First-principles data

HfB2 [P6/mmm], Cl trapped at a vacancy of B by r2SCAN (remark: not checked against measurements) -> common logarithm of the vacancy content per matrix atom that puts half of the Cl in Cl–vacancy complexes at 100 °C -83.5, common logarithm of the vacancy content per matrix atom that puts half of the Cl in Cl–vacancy complexes at 400 °C -46.6, common logarithm of the vacancy content per matrix atom that puts half of the Cl in Cl–vacancy complexes at 800 °C -29.5